Simulation summary

Y2Zr3Ge4 in P21/c
functional: DFT-r2SCAN
formation energy per atom: -0.98 eV per atom

SnZnCu2Te2Se2 in C2, No. 5
functional: HSE06+D3
formation energy per atom: -0.36 eV per atom

NdBiO2Cl2 in P4mm
functional: r2SCAN+rVV10
formation energy per atom: -2.50 eV per atom

MnHfB3 in Cmcm, No. 63, spin polarisation off
functional: DFT-r2SCAN
formation energy per atom: -0.61 eV per atom